First-principles data

DFT-HSE06 gives a Pb-on-Si substitution in alpha-quartz silicon(IV) oxide (total magnetization (μB): 1 for q = -1, 0 for q = -2) (remark: one vibration describes it poorly; such values missed their lab check) a Huang–Rhys S of the final charge state -1 after a vertical transition at the geometry of charge state -2 of 93, an effective mode energy in charge state -1, one-dimensional -1/-2 configuration coordinate of 17 meV, a Huang–Rhys S of the final charge state -2 after a vertical transition at the geometry of charge state -1 of 45, an effective mode energy in charge state -2, one-dimensional -1/-2 configuration coordinate of 34 meV and a free-to-bound emission linewidth at 0 K (hole capture in charge state -2) of 0.52 eV.
HISS predicts that interstitial H in monoclinic hafnium(IV) oxide (total magnetization (μB): 1 for q = 0, 0 for q = -1) (remark: one charge is never the lowest (negative U); one vibration describes it poorly; such values missed their lab check) has a Huang–Rhys S of the final charge state 0 after a vertical transition at the geometry of charge state -1 of 53, an effective mode energy in charge state 0, one-dimensional 0/-1 configuration coordinate of 32 meV, a Huang–Rhys S of the final charge state -1 after a vertical transition at the geometry of charge state 0 of 48, an effective mode energy in charge state -1, one-dimensional 0/-1 configuration coordinate of 41 meV and a PL band width W(0 K) for electron capture by the 0 state of 0.61 eV.
HISS gives the C–H complex (C_Si–H_i) in beta-trisilicon tetranitride (P63/m) (total magnetization (μB): 0 for q = -1, 1 for q = -2) (remark: it has rearranged away from the named sites; one charge is never the lowest (negative U); one vibration describes it poorly; such values missed their lab check) a Huang–Rhys S of the final charge state -1 after a vertical transition at the geometry of charge state -2 of 22, an effective mode energy in charge state -1, one-dimensional -1/-2 configuration coordinate of 94 meV, an effective mode energy in charge state -2, one-dimensional -1/-2 configuration coordinate of 49 meV and a free-to-bound emission linewidth at 0 K (hole capture in charge state -2) of 0.53 eV.